Simulation summary

When the band of the O-H stretch of weakly hydrogen-bonded OH bonded to Si (the lower in wavenumber of 2 such; 4 modes per cell) at the reacting site after the step O-SiMe3* + BCl3 → O-BCl2* + SiMe3Cl (earlier: SiMe3(NMe2) binds at O-H and loses NMe2 as HNMe2) on α-cristobalite SiO2(101) with 4.9 single silanols per nm² (1.6 nm² cell) is calculated with rev-vdW-DF2 (remark: the product may have lower forms), the average length of the stretching bonds is 0.976 Å. We ran DFT (PBEsol) on the band of the symmetric N-H stretch of weakly hydrogen-bonded NH2 bonded to Si (2 modes per cell) at the reacting site after the step N-MoF5* + NH3 → N-MoF4(NH2)* + HF (earlier: MoF6 binds at N-H and loses F as HF; one surface proton had also moved) on β-Si3N4(0001) with 6.0 NH2 and 6.0 NH per nm² (1.5 nm² cell) (remark: the product may have lower forms) and found that its average length of the stretching bonds is 1.022 Å.